DFT results

| Formula | Symmetry | Case | experimental value | Functional | Remark | Heat of formation [eV/atom] |
|---|---|---|---|---|---|---|
| WVO4 | Cmmm | - | - | DFT-PBE | doubtful: it includes the strain energy of another functional's geometry | -2.12 |
| SnSiS₂Se₂ | No. 6 | - | - | optB88-vdW | doubtful: it includes the strain energy of another functional's geometry | -0.40 |
| CsK₃Ag₂Bi₂ | No. 6 | - | - | PBE+D3(BJ) | - | -0.32 |
| D022 TiAl₃ | - | - | formation enthalpy = -146.44 kJ/mol (298 K) | DFT-PBEsol | - | -0.41 |
| ordered Si₃.₅Ge₀.₅C₃ | No. 8 | - | - | WC | doubtful: it includes the strain energy of another functional's geometry | -0.07 |
| LaBi₂ | No. 64 | - | - | DFT-r2SCAN | doubtful: it includes the strain energy of another functional's geometry | -0.83 |
| RuCo₃Si₈ | No. 65 | - | - | revPBE | doubtful: it includes the strain energy of another functional's geometry | -0.31 |
| RuCoSi₂ | No. 123 | - | - | DFT-PBE | - | -0.50 |
| Si₇Ge₃CSn₃ | No. 8 | - | - | DFT-PBE | - | 0.20 |
| HfMoAs₄ | No. 8 | - | - | DFT-PBEsol | - | -0.52 |
| ZrTi₂N₃ | No. 139 | - | - | DFT-PBE | doubtful: it includes the strain energy of another functional's geometry | -1.75 |
| NaAg₂Al₃O₆ | No. 12 | - | - | r2SCAN+D4 | - | -2.32 |
| Fe3Co5Pt2 | P4/mmm | - | - | MACE-MPA-0 (machine-learned potential) | - | -0.05 |
| CuPt-ordered GaP₀.₅As₀.₅ | No. 160 | - | - | DFT-PBEsol | - | -0.35 |
| AgSO₃F | No. 12 | 2D form, 1 ML | - | DFT (LDA) | doubtful: it includes the strain energy of another functional's geometry | -1.28 |
| ScAl2Ru3 | P-3m1 | - | - | DFT-PBE | - | -0.59 |
| SnGeSi₆O₁₆ | No. 5 | - | - | RPBE | - | -2.23 |
| SrMgO₄ | No. 14 | - | - | DFT-r2SCAN | - | -1.91 |
| ordered Bi₄Te₀.₅Se₂.₅ | No. 10 | - | - | PET-OMAD-S+D3(BJ) (machine-learned potential) | - | -0.25 |
| LiAg₂Br₃ | No. 65 | - | - | WC | - | -0.85 |
| WC-type ZrS | - | - | - | DFT-PBEsol | doubtful: it includes the strain energy of another functional's geometry | -1.79 |
| Sr₂Pb₃ | No. 127 | - | - | DFT-PBE | - | -0.46 |
| PbGe₂ | No. 187 | - | - | PET-OMat-S (machine-learned potential) | - | 0.22 |
| mackinawite (FeS) | No. 129 | 2D form, 1 ML | - | PBE+rVV10L | doubtful: it includes the strain energy of another functional's geometry | -0.48 |